Calculated properties

compound  space group  system  theory  remark  result
hafnia  Pca2₁  interstitial Br (Brᵢ), most stable configuration on the diffusion path  GGA-PBEsol  a rival form or path lies close; not checked against measurements  P_min (q = +1, EF at VBM), lowest principal value of the elastic dipole tensor Pij (P > 0 for expansion) 14.6 eV; median eigenvalue of Pij for q = +1 and EF = Ev (positive = lattice expansion) 27.6 eV; most positive principal value of the elastic dipole tensor for charge state +1, Fermi level pinned at the VBM (positive for an expansive defect) 31.8 eV
beta-silicon nitride  -  complex formed by Al incorporated on the Si sublattice and interstitial H (Al_Si–Hᵢ), ground-state structure at each charge state q  DD-r2SCAN  the pair may not be bound; not checked against measurements  P_min (q = -2, EF at VBM), lowest principal value of the elastic dipole tensor Pij (P > 0 for expansion) 11.5 eV; median eigenvalue of Pij for q = -2 and EF = Ev (positive = lattice expansion) 13.0 eV; most positive principal value of the elastic dipole tensor for charge state -2, Fermi level pinned at the VBM (positive for an expansive defect) 20.0 eV
IGZO  P2/m  complex formed by Ga on the Zn site and the Zn vacancy (Ga_Zn–V_Zn), cations ordered, energetically most favourable configuration at each charge  DD-r2SCAN  not checked against measurements  P_min (q = -1, EF at VBM), lowest principal value of the elastic dipole tensor Pij (P > 0 for expansion) -6.1 eV; median eigenvalue of Pij for q = -1 and EF = Ev (positive = lattice expansion) -2.6 eV; most positive principal value of the elastic dipole tensor for charge state -1, Fermi level pinned at the VBM (positive for an expansive defect) -1.5 eV
wurtzite GaN  P63mc  interstitial Ge, in the lowest form on its migration path  r²SCAN  a rival form or path lies close; not checked against measurements  P_min (q = +2, EF at VBM), lowest principal value of the elastic dipole tensor Pij (P > 0 for expansion) 18.4 eV; median eigenvalue of Pij for q = +2 and EF = Ev (positive = lattice expansion) 24.3 eV; most positive principal value of the elastic dipole tensor for charge state +2, Fermi level pinned at the VBM (positive for an expansive defect) 34.8 eV
α-quartz GeO2  P3121  vacancy of O, in its lowest form at each charge  HSE06  not checked against measurements  P_min (q = +2, EF at VBM), lowest principal value of the elastic dipole tensor Pij (P > 0 for expansion) -12.1 eV; median eigenvalue of Pij for q = +2 and EF = Ev (positive = lattice expansion) -0.4 eV; most positive principal value of the elastic dipole tensor for charge state +2, Fermi level pinned at the VBM (positive for an expansive defect) 1.9 eV
gallium(III) arsenide  -  complex formed by O incorporated on the As sublattice and O incorporated on the As sublattice (O_As–O_As), ground-state structure at each charge state q  DD-r2SCAN  -  P_min (q = +2, EF at VBM), lowest principal value of the elastic dipole tensor Pij (P > 0 for expansion) -18.9 eV; median eigenvalue of Pij for q = +2 and EF = Ev (positive = lattice expansion) -11.8 eV; most positive principal value of the elastic dipole tensor for charge state +2, Fermi level pinned at the VBM (positive for an expansive defect) -2.3 eV
sapphire (aluminum oxide)  -  complex formed by C incorporated on the Al sublattice and C incorporated on the Al sublattice (C_Al–C_Al), ground-state structure at each charge state q  HSE06  the supercell may bias an open shell's anisotropy; not checked against measurements  P_min (q = +3, EF at VBM), lowest principal value of the elastic dipole tensor Pij (P > 0 for expansion) -10.6 eV; median eigenvalue of Pij for q = +3 and EF = Ev (positive = lattice expansion) -5.1 eV; most positive principal value of the elastic dipole tensor for charge state +3, Fermi level pinned at the VBM (positive for an expansive defect) 38.0 eV
baddeleyite (zirconium dioxide)  -  interstitial Be (Beᵢ), most stable configuration on the diffusion path  r²SCAN  not checked against measurements  P_min (q = +2, EF at VBM), lowest principal value of the elastic dipole tensor Pij (P > 0 for expansion) -4.6 eV; median eigenvalue of Pij for q = +2 and EF = Ev (positive = lattice expansion) 2.0 eV; most positive principal value of the elastic dipole tensor for charge state +2, Fermi level pinned at the VBM (positive for an expansive defect) 13.1 eV
α-quartz silicon dioxide  P3₂21  N incorporated on the O sublattice (N_O), ground-state structure at each charge state q  DD-r2SCAN  the supercell may bias an open shell's anisotropy; not checked against measurements  lowest eigenvalue of the elastic dipole tensor in charge state 0 (positive for lattice expansion) -0.3 eV; P2 (q = 0), elastic dipole tensor eigenvalue with P1 ≤ P2 ≤ P3 (positive for expansion) 0.3 eV; largest principal value of the elastic dipole tensor in charge state 0 (positive for lattice expansion) 2.0 eV
4H-SiC  P63mc  Ge on Si's site next to a vacancy of Si, in the lowest form on its migration path  r²SCAN  a rival form or path lies close; the pair may not be bound; the supercell may bias an open shell's anisotropy; not checked against measurements  P_min (q = -2, EF at VBM), lowest principal value of the elastic dipole tensor Pij (P > 0 for expansion) 4.4 eV; median eigenvalue of Pij for q = -2 and EF = Ev (positive = lattice expansion) 5.2 eV; most positive principal value of the elastic dipole tensor for charge state -2, Fermi level pinned at the VBM (positive for an expansive defect) 17.6 eV
beta-gallium(III) oxide  C2/m  complex formed by Sc incorporated on the Ga sublattice and the Ga vacancy (Sc_Ga–V_Ga), most stable configuration on the diffusion path  GGA-PBEsol  depends on the cell's size; a rival form or path lies close; not checked against measurements  P_min (q = -3, EF at VBM), lowest principal value of the elastic dipole tensor Pij (P > 0 for expansion) 2.1 eV; median eigenvalue of Pij for q = -3 and EF = Ev (positive = lattice expansion) 8.7 eV; most positive principal value of the elastic dipole tensor for charge state -3, Fermi level pinned at the VBM (positive for an expansive defect) 15.1 eV
aluminum nitride  -  Mn incorporated on the Al sublattice (Mn_Al), ground-state structure at each charge state q  HSE06  not checked against measurements  P_min (q = +1, EF at VBM), lowest principal value of the elastic dipole tensor Pij (P > 0 for expansion) -3.9 eV; median eigenvalue of Pij for q = +1 and EF = Ev (positive = lattice expansion) 2.3 eV; most positive principal value of the elastic dipole tensor for charge state +1, Fermi level pinned at the VBM (positive for an expansive defect) 3.8 eV
α-molybdenum disilicide  I4/mmm  Ge incorporated on the Mo sublattice (Ge_Mo)  RPBE  not checked against measurements  lowest eigenvalue of the elastic dipole tensor (positive for lattice expansion) 8.1 eV; second-largest principal component of the elastic dipole tensor (positive if the defect expands the lattice) 12.9 eV; maximum eigenvalue of the elastic dipole tensor Pij (positive = expansive) 12.9 eV
indium(III) phosphide  -  complex formed by N incorporated on the P sublattice and interstitial H (N_P–Hᵢ), ground-state structure at each charge state q  HSE06  -  lowest eigenvalue of the elastic dipole tensor in charge state 0 (positive for lattice expansion) -6.2 eV; P2 (q = 0), elastic dipole tensor eigenvalue with P1 ≤ P2 ≤ P3 (positive for expansion) -6.2 eV; largest principal value of the elastic dipole tensor in charge state 0 (positive for lattice expansion) 4.3 eV
zinc(II) oxide  -  Li incorporated on the Zn sublattice (Li_Zn), ground-state structure at each charge state q  HSE06  unreliable, as a carrier is only weakly bound; not checked against measurements  lowest eigenvalue of the elastic dipole tensor in charge state 0 (positive for lattice expansion) -4.9 eV; P2 (q = 0), elastic dipole tensor eigenvalue with P1 ≤ P2 ≤ P3 (positive for expansion) -2.9 eV; largest principal value of the elastic dipole tensor in charge state 0 (positive for lattice expansion) -2.5 eV
hcp cobalt  -  substitutional Li (Li_Co)  RPBE  this method missed its lab check  lowest eigenvalue of the elastic dipole tensor (positive for lattice expansion) 0.3 eV; second-largest principal component of the elastic dipole tensor (positive if the defect expands the lattice) 0.3 eV; maximum eigenvalue of the elastic dipole tensor Pij (positive = expansive) 1.1 eV